compound & space group & method & result \\
\hline
Ca$_2$MgOSc & P4/mmm & r2SCAN meta-GGA & oxygen electric field gradient (V$_{zz}$) -2.34 ×10²¹ V/m²; η$_Q$(O) 0.00; unsigned quadrupole coupling constant (QCC) of O 1.45 MHz; max. NQR freq. (O) 0.435 MHz \\
CuRuTi$_2$ & P4/mmm & r2SCAN meta-GGA & titanium electric field gradient (V$_{zz}$) 0.07 ×10²¹ V/m²; η$_Q$(Ti) 0.00; unsigned quadrupole coupling constant (QCC) of Ti 0.421 MHz; max. NQR freq. (Ti) 0.090 MHz; ruthenium electric field gradient (V$_{zz}$) 2.07 ×10²¹ V/m²; η$_Q$(Ru) 0.00 \\
Fe$_4$P$_2$Y & P4$_2$/mnm & r2SCAN meta-GGA & yttrium electric field gradient (V$_{zz}$) 2.49 ×10²¹ V/m²; η$_Q$(Y) 0.07; iron electric field gradient (V$_{zz}$) -1.22 ×10²¹ V/m²; η$_Q$(Fe) 0.92; phosphorus electric field gradient (V$_{zz}$) 1.53 ×10²¹ V/m²; η$_Q$(P) 0.94 \\
CePSe & C2/m & r2SCAN meta-GGA & phosphorus electric field gradient (V$_{zz}$) -11.6 ×10²¹ V/m²; η$_Q$(P) 0.65 \\
Na2UZrN4 & P2/m & r2SCAN meta-GGA & uranium electric field gradient (V$_{zz}$) 65.4 ×10²¹ V/m²; η$_Q$(U) 0.43; zirconium electric field gradient (V$_{zz}$) 10.3 ×10²¹ V/m²; η$_Q$(Zr) 0.59; unsigned quadrupole coupling constant (QCC) of Zr 44.0 MHz; max. NQR freq. (Zr) 12.5 MHz \\
Ir$_2$SnZr$_2$ & P4/mbm & r2SCAN meta-GGA & zirconium electric field gradient (V$_{zz}$) 11.1 ×10²¹ V/m²; η$_Q$(Zr) 0.53; unsigned quadrupole coupling constant (QCC) of Zr 47.2 MHz; max. NQR freq. (Zr) 13.5 MHz; tin electric field gradient (V$_{zz}$) 6.98 ×10²¹ V/m²; η$_Q$(Sn) 0.00 \\
Ga$_4$Rh$_5$Sn & P4/mmm & r2SCAN meta-GGA & tin electric field gradient (V$_{zz}$) -11.4 ×10²¹ V/m²; η$_Q$(Sn) 0.00 \\
AlHfZn$_2$Zr & Amm2 & r2SCAN meta-GGA & hafnium electric field gradient (V$_{zz}$) -19.9 ×10²¹ V/m²; η$_Q$(Hf) 0.12; unsigned quadrupole coupling constant (QCC) of Hf 1620 MHz; max. NQR freq. (Hf) 347 MHz; zirconium electric field gradient (V$_{zz}$) -7.25 ×10²¹ V/m²; η$_Q$(Zr) 0.15 \\
CoGaNa$_2$O$_4$ & R-3m & r2SCAN+U & sodium electric field gradient (V$_{zz}$) -1.41 ×10²¹ V/m²; η$_Q$(Na) 0.00; unsigned quadrupole coupling constant (QCC) of Na 3.55 MHz; max. NQR freq. (Na) 1.78 MHz; cobalt electric field gradient (V$_{zz}$) -1.36 ×10²¹ V/m²; η$_Q$(Co) 0.00 \\
CsFeScSe$_3$ & Cmcm & r2SCAN+rVV10 & cesium electric field gradient (V$_{zz}$) 7.51 ×10²¹ V/m²; η$_Q$(Cs) 0.61; unsigned quadrupole coupling constant (QCC) of Cs 0.623 MHz; max. NQR freq. (Cs) 0.128 MHz; iron electric field gradient (V$_{zz}$) 13.7 ×10²¹ V/m²; η$_Q$(Fe) 0.34 \\
ClHoO$_4$W & C2/m & r2SCAN meta-GGA & tungsten electric field gradient (V$_{zz}$) 18.3 ×10²¹ V/m²; η$_Q$(W) 0.20; chlorine electric field gradient (V$_{zz}$) 3.94 ×10²¹ V/m²; η$_Q$(Cl) 0.43; unsigned quadrupole coupling constant (QCC) of Cl 7.79 MHz; max. NQR freq. (Cl) 4.01 MHz \\
Ag$_5$Ba$_6$In & Immm & r2SCAN meta-GGA & indium electric field gradient (V$_{zz}$) 2.17 ×10²¹ V/m²; η$_Q$(In) 0.14; unsigned quadrupole coupling constant (QCC) of In 40.5 MHz; max. NQR freq. (In) 6.73 MHz \\
Nd3NiGa10 & Pmmm & r2SCAN meta-GGA & nickel electric field gradient (V$_{zz}$) -1.94 ×10²¹ V/m²; η$_Q$(Ni) 0.27; unsigned quadrupole coupling constant (QCC) of Ni 7.58 MHz; max. NQR freq. (Ni) 3.84 MHz \\
AmLaO$_4$ & R-3m & r2SCAN meta-GGA & lanthanum electric field gradient (V$_{zz}$) -0.16 ×10²¹ V/m²; η$_Q$(La) 0.00; unsigned quadrupole coupling constant (QCC) of La 0.802 MHz; max. NQR freq. (La) 0.172 MHz \\
NiPt$_2$Sn$_8$ & P-1 & r2SCAN meta-GGA & nickel electric field gradient (V$_{zz}$) 2.14 ×10²¹ V/m²; η$_Q$(Ni) 0.52; unsigned quadrupole coupling constant (QCC) of Ni 8.38 MHz; max. NQR freq. (Ni) 4.37 MHz \\
K$_2$PtSe$_2$ & Immm & r2SCAN+rVV10 & potassium electric field gradient (V$_{zz}$) 1.13 ×10²¹ V/m²; η$_Q$(K) 0.90; unsigned quadrupole coupling constant (QCC) of K 1.65 MHz; max. NQR freq. (K) 0.932 MHz; selenium electric field gradient (V$_{zz}$) -23.1 ×10²¹ V/m²; η$_Q$(Se) 0.43 \\
GaMgO$_4$V & P4$_1$22 & r2SCAN+U & magnesium electric field gradient (V$_{zz}$) 0.36 ×10²¹ V/m²; η$_Q$(Mg) 0.08; unsigned quadrupole coupling constant (QCC) of Mg 1.75 MHz; max. NQR freq. (Mg) 0.525 MHz; gallium electric field gradient (V$_{zz}$) 1.47 ×10²¹ V/m²; η$_Q$(Ga) 0.93 \\
Fr2KInBi2 & Ibam & r2SCAN+rVV10 & indium electric field gradient (V$_{zz}$) 1.12 ×10²¹ V/m²; η$_Q$(In) 0.56; unsigned quadrupole coupling constant (QCC) of In 20.8 MHz; max. NQR freq. (In) 3.38 MHz; bismuth electric field gradient (V$_{zz}$) -59.5 ×10²¹ V/m²; η$_Q$(Bi) 0.10 \\
Ba$_2$Pd$_6$PtSi & C2/m & r2SCAN meta-GGA & barium electric field gradient (V$_{zz}$) 2.51 ×10²¹ V/m²; η$_Q$(Ba) 0.02; unsigned quadrupole coupling constant (QCC) of Ba 14.3 MHz; max. NQR freq. (Ba) 7.16 MHz; silicon electric field gradient (V$_{zz}$) -4.98 ×10²¹ V/m²; η$_Q$(Si) 0.15 \\
B$_2$Cl$_8$NaTl & R-3 & r2SCAN+rVV10 & sodium electric field gradient (V$_{zz}$) -0.131 ×10²¹ V/m²; η$_Q$(Na) 0.00; unsigned quadrupole coupling constant (QCC) of Na 0.330 MHz; max. NQR freq. (Na) 0.165 MHz; thallium electric field gradient (V$_{zz}$) -1.42 ×10²¹ V/m²; η$_Q$(Tl) 0.00 \\
MoO$_8$W$_2$Y & P2/c & r2SCAN+U & yttrium electric field gradient (V$_{zz}$) -9.56 ×10²¹ V/m²; η$_Q$(Y) 0.62; tungsten electric field gradient (V$_{zz}$) -10.7 ×10²¹ V/m²; η$_Q$(W) 0.85; molybdenum electric field gradient (V$_{zz}$) -9.22 ×10²¹ V/m²; η$_Q$(Mo) 0.31 \\
Nb2Cr3Si & R-3m & r2SCAN meta-GGA & niobium electric field gradient (V$_{zz}$) -3.29 ×10²¹ V/m²; η$_Q$(Nb) 0.00; unsigned quadrupole coupling constant (QCC) of Nb 25.5 MHz; max. NQR freq. (Nb) 4.24 MHz; chromium electric field gradient (V$_{zz}$) 4.86 ×10²¹ V/m²; η$_Q$(Cr) 0.94 \\
CdGaPS & R3m & r2SCAN meta-GGA & cadmium electric field gradient (V$_{zz}$) -8.88 ×10²¹ V/m²; η$_Q$(Cd) 0.00; gallium electric field gradient (V$_{zz}$) 4.30 ×10²¹ V/m²; η$_Q$(Ga) 0.00; unsigned quadrupole coupling constant (QCC) of Ga 17.8 MHz; max. NQR freq. (Ga) 8.89 MHz \\
C14H10ClN3S & P-1 & r2SCAN+rVV10 & sulfur electric field gradient (V$_{zz}$) 22.5 ×10²¹ V/m²; η$_Q$(S) 0.38; unsigned quadrupole coupling constant (QCC) of S 37.7 MHz; max. NQR freq. (S) 19.3 MHz; chlorine electric field gradient (V$_{zz}$) 35.3 ×10²¹ V/m²; η$_Q$(Cl) 0.13 \\